DFT results

Q: What does PBEsol give for Ca4Zn2Cd2As3P in Pm?
A: The mean electron mass is 0.32 m_e.

Q: What does r2SCAN give for Na substituting for Ag in Ti2Ag in I4/mmm (20% Na)?
A: The lattice constant a is 2.891 Å, the lattice constant c is 12.55 Å, the mean distance from the doped site to its 12 nearest neighbours is 3.001 Å and the change in volume per atom is 2.368 %.

Task: estimate the PBEsol result for a neutral H interstitial in Nb2WMoSi8 in Cmm2 (36-atom cell).
Answer: density of states within about 0.4 eV of the Fermi level 0.254 states/eV per atom

Task: estimate the HISS result for a substitutional Pb impurity at the Al site (Pb_{Al}) in Ca₂Cu₄Zn₃Al in No. 115 (1 out of 4).
Answer: density of states within about 0.4 eV of the Fermi level 0.350 states/eV per atom

Q: What does v2-sregTM give for TiNbMo2N4 in P-6m2?
A: The density of states within about 0.4 eV of the Fermi level is 0.386 states/eV per atom.

Task: estimate the PBEsol result for a (010)-oriented slab of V₃WRu₂ (thickness ≈ 13 Å, indexed as {110} in the underlying cubic cell, Fe substituted for the outermost Ru) (remark: doubtful).
Answer: largest spin moment on one atom 0.617 μB

Task: estimate the r²SCAN-L result for the (010) Pt₅In surface in No. 65 (film 6.0 angstroms in thickness).
Answer: computed band gap 0.00 eV

Task: estimate the r2SCAN result for the (100) SrCa₂Cu₉ surface in No. 12 (film 8.4 angstroms in thickness) (remark: doubtful: the k-mesh, or the interpolation on it, may be too coarse).
Answer: density of states within about 0.2 eV of the Fermi level 0.375 states/eV per atom

Task: estimate the PBEsol result for Nb₁₂Ga₆B₅C in No. 162.
Answer: volume 14.7 Å³/atom

Q: What does WC give for the (101̄0) Mg₆Y₂Zr surface in No. 191 (film 7.7 angstroms in thickness)?
A: The work function is 3.09 eV.

In the lab, CoPS (pyrite-type derivative, tetragonal) shows a band gap of 0.4 eV (298 K).
Task: estimate the HISS result for CoPS in P21/c.
Answer: computed band gap 1.83 eV

Task: estimate the PBEsol result for FeCo2Ga4 in I4/mmm (remark: doubtful: two programs disagree under PBEsol).
Answer: density of states within about 0.4 eV of the Fermi level 0.528 states/eV per atom

Task: estimate the DSH result for Cs₂CdGeO₄ in No. 82.
Answer: computed band gap 5.72 eV

Task: estimate the r2SCAN result for LaAgF₄ in No. 123.
Answer: volume 15.9 Å³/atom

Q: What does PBEsol give for Hf2Pt8AlNi5 in P1 (far pair)?
A: The density of states within about 0.4 eV of the Fermi level is 1.005 states/eV per atom, the spin polarisation near the Fermi level is -9.14 % and the largest spin moment on one atom is 0.277 μB.

Task: estimate the HSE06 result for ScNb₂Rh₉ in No. 123.
Answer: density of states within about 0.4 eV of the Fermi level 0.498 states/eV per atom, shear modulus (Hill average) 150.9 GPa, Young's modulus (Hill average) 377.7 GPa, elastic constant C11 410.6 GPa, elastic constant C12 173.9 GPa and elastic constant C13 179.5 GPa

Q: What does PBEsol+D3(BJ) give for the (010) Be₂ZnTe₃ surface in No. 9 (film 18.3 angstroms in thickness)?
A: The computed smallest direct gap is 2.066 eV.

Q: What does PBEsol give for the (101̄0) Pt₂AuSn₆ surface in No. 162 (film 17.3 angstroms in thickness)?
A: The surface energy is 0.99 J/m2.

Task: estimate the HISS result for the (110) surface of WNi2 in Immm (6.4 Å film).
Answer: computed band gap 0.00 eV

Q: What does optB88-vdW give for ZrTi₂V₂N₅ in No. 139 (remark: doubtful: it includes the strain energy of another functional's geometry)?
A: The energy of formation is -1.66 eV/atom.

Q: What does r²SCAN+D3(BJ)+SOC give for a neutral Si vacancy (V_{Si}) (8-fold site) in SrRh₄Si₃ in No. 123 (relative to the pure elements, supercell of 32 atoms) (remark: doubtful: it includes the strain energy of another functional's geometry)?
A: The defect formation energy is 5.26 eV.

Task: estimate the BEEF-vdW result for a neutral N vacancy (V_{N}) (site 3 of 3) in Ta₄WC₂N₃ in No. 156 (relative to the pure elements, supercell of 40 atoms) (remark: doubtful: it includes the strain energy of another functional's geometry).
Answer: defect formation energy 3.96 eV

Task: estimate the HSE06 result for a neutral Zr vacancy (V_{Zr}) (13-fold site) in Zr₆AuSn₂ in No. 157 (relative to the pure elements, supercell of 27 atoms) (remark: doubtful: it includes the strain energy of another functional's geometry).
Answer: defect formation energy 3.39 eV

Task: estimate the HISS result for the (110) Ra₂LuMoO₆ surface in No. 225 (film 5.9 angstroms in thickness).
Answer: density of states within about 0.2 eV of the Fermi level 0.505 states/eV per atom

Experimentally, FePt3 (Pm-3m) has an ordered moment of 3.3 μB (Cu3Au type, for Fe, atomically ordered, neutron diffraction).
Task: estimate the r2SCAN result for L12 FePt₃ in No. 221 (remark: not the ground state).
Answer: density of states within about 0.4 eV of the Fermi level 0.775 states/eV per atom, spin polarisation near the Fermi level -29.58 % and largest spin moment on one atom 3.591 μB

Task: estimate the r2SCAN result for the (11-20) surface of YNiCuZn in R3m (8.3 Å film).
Answer: computed band gap 0.00 eV

Q: What does r2SCAN give for the (100) surface of SrIrPdGa2 in P4/nmm (8.7 Å film)?
A: The surface energy is 1.06 J/m2.

Task: estimate the r²SCAN+D4 result for neutral antisite As on the In sublattice (As_{In}) in In₂Ga₂AlAs₅ in No. 119 (relative to the pure elements, supercell of 30 atoms).
Answer: defect formation energy 2.13 eV

Task: estimate the rSCAN result for the (101̄0) Ga₃As₂Sb surface in No. 157 (film 12.3 angstroms in thickness) (remark: doubtful: it includes the strain energy of another functional's geometry).
Answer: surface energy 0.50 J/m2

Task: estimate the PBEsol+D3 result for the (100) face of rubidium trichlorostannate (RbSnCl₃) in No. 11 (film 11.0 angstroms in thickness) (remark: doubtful: it includes the strain energy of another functional's geometry).
Answer: surface energy 0.28 J/m2

Q: What does optB88-vdW give for the (110) surface of Sr2In3Bi2 in C2/m (9.5 Å film)?
A: The work function is 3.01 eV.

Q: What does r2SCAN give for a (101)-oriented slab of FePt₄Pd (roughly 11 angstroms thick)?
A: The density of states within about 0.2 eV of the Fermi level is 1.071 states/eV per atom, the spin polarisation near the Fermi level is -8.70 % and the largest spin moment on one atom is 3.469 μB.